{"formula": "Y3CoGa5", "sg": "P-62m", "xc": "r2SCAN", "remark": "metallic, and in good metals electrons carry most of the heat", "bulk-to-shear modulus ratio": 1.43, "P-wave velocity V_P [km/s]": 5.17, "sound velocity v_T (shear mode) [km/s]": 3.11, "Debye velocity [km/s]": 3.44, "Debye temperature T_D [K]": 383, "κ_min [W/m·K]": 0.89}
{"formula": "Ga2MgRuSr", "sg": "No. 123", "xc": "r2SCAN", "remark": "metallic, and in good metals electrons carry most of the heat", "bulk-to-shear modulus ratio": 2.52, "P-wave velocity V_P [km/s]": 4.60, "sound velocity v_T (shear mode) [km/s]": 2.34, "Debye velocity [km/s]": 2.63, "Debye temperature T_D [K]": 276, "κ_min [W/m·K]": 0.64}
{"formula": "zirconium chloride", "sg": "No. 29", "xc": "r2SCAN+rVV10", "bulk-to-shear modulus ratio": 1.66, "P-wave velocity V_P [km/s]": 2.90, "sound velocity v_T (shear mode) [km/s]": 1.68, "Debye velocity [km/s]": 1.86, "Debye temperature T_D [K]": 185, "κ_min [W/m·K]": 0.39}
{"formula": "CaHfO3", "sg": "R-3", "xc": "r2SCAN", "bulk-to-shear modulus ratio": 2.17, "P-wave velocity V_P [km/s]": 5.91, "sound velocity v_T (shear mode) [km/s]": 3.16, "Debye velocity [km/s]": 3.53, "Debye temperature T_D [K]": 441, "κ_min [W/m·K]": 1.2}